CoB (space group Pnma) / PBEsol, Reuss's bound at 300 K / PBEsol-calculated K$_{Reuss}$ at 300 K: 313.4 GPa
LiTb$_{4}$Ga$_{6}$Al$_{6}$ (space group Im$\bar{3}$m, cubic) / PBEsol, Reuss's bound at 300 K / PBEsol-calculated K$_{Reuss}$ at 300 K: 69.6 GPa
thortveitite-type Lu$_{2}$Si$_{2}$O$_{7}$ / PBEsol, Reuss's bound at 300 K / PBEsol-calculated K$_{Reuss}$ at 300 K: 149.1 GPa